Task: estimate the HSE result for Co8Ta(101) surface in I4/mmm, no. 139 (9.6 Å slab).
Answer: calculated band gap 0.00 eV

Task: estimate the HISS result for a two-dimensional (2D) nanosheet of SnHf3S8 in P2/m, no. 10 (number of layers: 2).
Answer: calculated band gap 2.05 eV

Task: estimate the HSE result for InYSe2 in R-3m, no. 166.
Answer: calculated band gap 1.27 eV

Q: What does PBE0 give for ZnHgSe2 in Cm?
A: The calculated band gap is 1.50 eV.

Task: estimate the HSE result for FeCr3Mo2 in R-3m, no. 166.
Answer: calculated band gap 0.00 eV

Q: What does r2SCAN+rVV10 give for RhFe2Zr3 in P4/mmm, no. 123?
A: The calculated band gap is 0.00 eV.

Q: What does evGW@r2SCAN give for ordered GeSe0.25Te0.75 in Pm, no. 6 (remark: doubtful)?
A: The calculated band gap is 0.18 eV.

Task: estimate the HISS result for the (100) surface of Rb3AuSn4 in Pmmn (10.6 Å film).
Answer: calculated band gap 0.45 eV

Task: estimate the HSE result for the (100) surface of Li3NbO4 in I4/mmm (4.1 Å film).
Answer: calculated band gap 5.17 eV

Q: What does HSE give for a (100) film of Sr2NiO3Cl (about 8 Å thick) (remark: doubtful)?
A: The calculated band gap is 1.17 eV.

Task: estimate the HISS result for FeSr2O3(010) surface in Immm, no. 71 (7.6 Å slab).
Answer: calculated band gap 2.74 eV

Task: estimate the r²SCAN result for LuYO3(0001) surface in R-3, no. 148 (9.9 Å slab).
Answer: calculated band gap 2.76 eV